LiNiPO4 (Cmcm), Ge substituting for P, 1 in 6
functional: r2SCAN meta-GGA
remark: doubtful: two programs disagree under PBEsol
cell spin magnetic moment: 12.96 Bohr magnetons